With DFT-PBEsol, we obtain for Hg4S2SeTe [I-4, no. 82] an arithmetic mean of the Voigt and Reuss shear moduli of 14.51 GPa, an E_VRH of 39.86 GPa, a C11 of 63.41 GPa, a C12 of 47.18 GPa, a C13 of 47.33 GPa and a C33 of 62.82 GPa.